DFT results

At the r2SCAN on HSE06 geometries level, the silicon vacancy in 4H-SiC [No. 186] (4H polytype, charge -3, spin 1/2, on the quasi-cubic site of Si, about Cs symmetry, nucleus: C with 4 Si at 1.88 to 1.91 Å, 2.91 Å from the atom with the most spin, mean of 2 alike) (remark: in a test radical the isotropic part was over 25% off the all-electron value) shows a carbon-13 contact hyperfine coupling of 18.4 MHz and a ¹³C anisotropic hyperfine parameter b (A∥ = a + 2b) of 4.63 MHz.